DFT results

When TaNb₄N₅ (P6̄m2) is calculated with PET-OMat-S (machine-learned potential), the bulk modulus is 322 GPa.

When Heusler Ru₂FeSn is calculated with MACE-MPA-0 (machine-learned potential), the bulk modulus is 195 GPa.